Calculated properties

BePb4SSe4 (space group R3m) by B3PW91 => calculated minimum direct band gap 2.259 eV
InAl2BN4 (space group P-42m), at 5 GPa by PBEsol+D3 => calculated minimum direct band gap 2.226 eV
cubic BaSrSi (space group F-43m) by HSE06 => calculated minimum direct band gap 0.597 eV
orthorhombic GaAl2Sb3 (space group Cmc21) by HSE06 => calculated minimum direct band gap 1.223 eV